Calculated properties

Sr₂TiO₄ member of the Ruddlesden-Popper homologous series, -2% biaxially strained (001) film, I4/mmm structure, axes as in the high-symmetry RP parent cell, a ≤ b
functional: r²SCAN+rVV10
remark: not checked against measurements
unit cell parameter a: 3.798 Å
b-axis lattice constant: 3.798 Å
lattice constant c: 12.726 Å
V/Z: 91.81 Å3
mean angle subtended at a shared anion by adjacent octahedral cations: 180.0 deg

gas-phase dissociative ionization e⁻ + Hf(MeCp)(NMe2) → Hf(NMe2)⁺ + MeCp + 2 e⁻
functional: PBE0-D3(BJ)//ωB97X-D3(BJ)
remark: not checked against measurements; a ground state's spin is unsure
thermochemical onset at 0 K: 10.00 eV

alpha-quartz SiO₂ (space group P3₂21, no. 154), Ga_Si-C_Si complex, charge 0, spin 1/2, about C1 symmetry, nucleus: Ga with 4 O at 1.77 to 1.95 Å, part of the defect, 3.55 Å from the atom with the most spin
functional: DD-PBE0 on HSE06 geometries
remark: the isotropic part lacks core polarization
Fermi contact term for ⁶⁹Ga: 0.05 MHz
⁶⁹Ga anisotropic hyperfine parameter b (A∥ = a + 2b): 0.40 MHz

the gas-phase dissociative electron attachment e⁻ + LuI2 → LuI + I⁻
functional: CCSD(T)//ωB97X-D3(BJ)
remark: not checked against measurements
thermochemical onset at 0 K: 0.03 eV

gas-phase ion-pair formation e⁻ + CuCp(C2Me2) → Cu(C2Me2)⁺ + Cp⁻ + e⁻, C2Me2: 2-butyne
functional: PBE0-D3(BJ)//ωB97X-D3(BJ)
remark: not checked against measurements
thermochemical onset at 0 K: 7.43 eV

bare Ru(0001), reaction Ru(dmbd)(CO)3 → C9H9O3Ru* + H* (by C-H scission; Ru(dmbd)(CO)3 = tricarbonyl(2,3-dimethylbutadiene)ruthenium) at a full inhibitor layer of bis(dimethylamino)dimethylsilane (bound by SiMe2(NMe2)2 → SiC6H17N2* + ½ H2; 1.9 per nm²), 1.57 nm² cell
functional: r²SCAN+rVV10
remark: an unconfirmed saddle; the inhibitors move aside, over an unknown barrier
d(C–H) of the reacting pair at the TS: 1.62 Å
d(H–Ru) of the reacting pair at the TS: 2.17 Å
d(C–Ru) of the reacting pair at the TS: 2.52 Å

3-monolayer WSe₂ film with AbA–BcB–CaC stacking order, stacking order: bottom → top, anions: uppercase
functional: LDA
remark: not checked against measurements
in-plane lattice constant held at the single-layer value: 3.252 Å
electrostatic potential of the top vacuum region relative to the bottom one: -132.6 mV
out-of-plane 2D polarization (positive upward): -1.174 pC/m

amorphous InGaZnO4, Zn atom (bonded to 4 O; 2.91 Å from the defect) at an O vacancy holding one H (charge -1; as H on metal; the missing O was bonded to 1 Ga and 2 Zn; nearest metals Zn at 1.9 Å, Ga at 2.0 Å, Zn at 2.1 Å, Ga at 2.6 Å and Zn at 2.9 Å)
functional: r2SCAN
remark: not checked against measurements; a learned potential made the glass; metals trap two of the electrons, and in HSE06 such forms are almost never as stable as charge +1; includes a lasting rearrangement of the glass; without the cell's charged background, about 0.2 eV higher per unit of positive charge; with the core hole its sign may differ
initial-state Zn 1s core-level shift (CLS) from the mean Zn binding energy in the defect-free film: 0.00 eV
Zn 1s BE shift (initial state only, same atom, defective minus pristine): 0.07 eV

SF₆ on unpassivated TiN(100), coverage 0.86 per nm², reacted: split into SF2 (unbound) and 4 × F (on Ti), 4 S-F bonds opened
functional: r²SCAN+rVV10
shortest F-Ti bond length between adsorbate and surface: 1.79 Å

tetragonal PbTiO₃(001) thin film (space group P4mm) with silver (001) top and bottom electrodes shorted together, 17 cation planes thick, ending in TiO2, fcc Ag strained to fit the film, abrupt single-domain model, planes counted from the interface that the polarization points away from
functional: r²SCAN+rVV10
remark: not checked against measurements; the electrode is strained by up to 5.0%
mean cation Bader charge q_Bader in cation plane 1: 2.24 e
mean cation Bader charge q_Bader in cation plane 2: 1.44 e
mean cation Bader charge q_Bader in cation plane 3: 2.31 e
mean cation Bader charge q_Bader in cation plane 4: 1.43 e
mean cation Bader charge q_Bader in cation plane 5: 2.31 e
mean cation Bader charge q_Bader in cation plane 6: 1.44 e

Cu_3 on H-terminated Si(100)-(2×1), one H per dimer atom, best structure from the search, no reaction with the substrate
functional: rev-vdW-DF2
remark: the same calculation in r2SCAN+rVV10 missed its lab check; rests on an intact structure that is metastable against reacting with the surface; the flat form isn't level
formation energy per atom relative to the bulk metal: 1.37 eV
binding energy per atom relative to free atoms (positive = bound): 2.23 eV

wurtzite AlN (space group P6₃mc, no. 186), P_N, charge +3, spin 1/2, about C1 symmetry, nucleus: Al with 3 N at 1.83 to 1.86 Å and 1 P at 2.49 Å, 2.49 Å from the atom with the most spin
functional: HSE06
remark: a lower, rearranged state exists
quadrupole coupling constant C_Q(²⁷Al): 20.8 MHz
nuclear quadrupole coupling asymmetry η: 0.23
∫(ρ↑ − ρ↓) dV over the atom's Voronoi cell: 0.054 electrons
p-orbital spin population in the atom's PAW sphere: 0.013 electrons
integrated d spin density inside the atomic PAW sphere: 0.008 electrons